DFT results

When yttrium orthotantalate (space group P-4m2, tetragonal) (P = 3 GPa) is calculated with PBEsol (remark: doubtful), the hole mass (harmonic mean over directions) is 1.365 m_e.